crystal  space group  functional  calculated band gap E<sub>g</sub> [eV]
Y2Sb4O8BrCl  I4/mmm  DD-RSH-CAM  1.85